crystal & system & method & remark & Ni 2p3/2 chemical shift referenced to the substrate's own Ni 2p3/2 line [eV] \\
\hline
pristine (010) facet of Pnma NiSi (smallest lattice constant b) & surface Ni atom (bonded to H and 4 Si, and to Al of the adsorbate; 0.2 Å above the adsorbate-free surface's top heavy atom) beside reacted AlMe3 (split into C2H6Al (on Ni and Si) and CH3 (on Si)), coverage 0.89 per nm² & RPBE ΔSCF on r2SCAN+rVV10 geometries & its lab check passed, but had no case like this; the thin slab distorts; the surface is metastable, as it has a lower form; other products may be lower & -0.39 \\